DFT results

Q: What does PBEsol on HSE06 geometries give for a vacancy of N in beta-Si3N4 (space group P63/m) (charge -2, spin 1/2, on the N site with 3 Si at a mean 1.74 Å, about Cs symmetry, nucleus: Si with 4 N at 1.70 to 1.75 Å, 3.23 Å from the atom with the most spin) (remark: the isotropic part lacks core polarization)?
A: The isotropic ²⁹Si hyperfine coupling a is -79.2 MHz and the axial ²⁹Si hyperfine coupling b (A∥ = a + 2b) is -2.95 MHz.

Q: What does optB88-vdW//rev-vdW-DF2 give for CH3CH(CH3)CH3 adsorbed on HfN(100) exposing both Hf and N atoms (remark: the same calculation in rev-vdW-DF2 missed its lab check; the program warned about an electronic state)?
A: The adsorption energy (negative if bound) is -0.53 eV and the formation energy (against CH4(g) and H2(g)) is 1.37 eV.